Simulation summary

hexagonal Mo2N4TiV (P-6m2, hexagonal), substitutional S on the N site (next to 3 Mo and 3 V), substitution level 1/16 by r2SCAN-L (remark: doubtful: it includes the strain energy of another functional's geometry) => energy of substitution 1.7 eV
monoclinic In3N8Sc4Y (C2/m, monoclinic), substitutional O on the N site (next to 2 In, 2 Sc and 2 Y), substitution level 1/16 by GGA-PBEsol => energy of substitution -2.6 eV
trigonal AlGa2Sb3 (P31m, trigonal), substitutional Te on the Sb site (next to 4 Ga), substitution level 1/18 by SevenNet-0 (machine-learned potential) => energy of substitution -0.3 eV
monoclinic As5In6Sb (C2, monoclinic), substitutional Hg on the In site (next to 4 As), substitution level 1/24 by GGA-PBEsol => energy of substitution 1.0 eV
tetragonal Co3Cu2RuTi6 (P4mm, tetragonal), substitutional Ag on the Ru site, substitution level 1/4 by vdW-DF2 (remark: doubtful: it includes the strain energy of another functional's geometry) => energy of substitution 2.3 eV
CeH2O6P2, substitutional La on the Ce site in a sheet, substitution level 1/4 by r²SCAN => energy of substitution 2.2 eV
La5Co2Te (Fmmm), Se substituting for Te, 1 in 4 by PET-MAD-S 1.6 (machine-learned potential) => energy of substitution -0.4 eV
monoclinic Te3Zr (P2_1/m, monoclinic), substitutional S on the Te site (site 1 of 3), substitution level 1/24 by r2SCAN+D3(BJ) => energy of substitution -0.7 eV
trigonal Mo2S7TeTi2 (P3m1, trigonal), substitutional In on the Ti site (3-fold site), substitution level 1/8 by r2SCAN+D3(BJ) => energy of substitution 3.1 eV
orthorhombic Al2Ru (Fddd, orthorhombic), substitutional Tc on the Ru site, substitution level 1/8 by r2SCAN+SOC => energy of substitution 1.0 eV
orthorhombic Mo3Se8Ta (Imm2, orthorhombic), substitutional Bi on the Mo site (site 2 of 2), substitution level 1/6 by MACE-MPA-0 (machine-learned potential) (remark: doubtful: it includes the strain energy of another functional's geometry) => energy of substitution 4.3 eV
CuAu-ordered CuInS2, substitutional Li on the Cu site, substitution level 1/8 by SOGGA (remark: doubtful: it includes the strain energy of another functional's geometry) => energy of substitution -1.7 eV
rhombohedral Ge2SSn2Te3 (R3m, rhombohedral), substitutional Sb on the Sn site (3-fold site), substitution level 1/8 by TPSS (remark: doubtful: it includes the strain energy of another functional's geometry) => energy of substitution 1.2 eV
tetragonal HgPd5Se (P4/mmm, tetragonal), substitutional Te on the Se site, substitution level 1/4 by PET-OMAD-S (machine-learned potential) => energy of substitution 0.1 eV
tetragonal CaP2Rh2 (I4/mmm, tetragonal), substitutional Pt on the Rh site, substitution level 1/10 by GGA-PBEsol => energy of substitution 0.6 eV
TaV2W3 (P4/mmm), Nb substituting for W (next to 8 V and 6 W), 1 in 12 by AM05 (remark: doubtful: it includes the strain energy of another functional's geometry) => energy of substitution 0.2 eV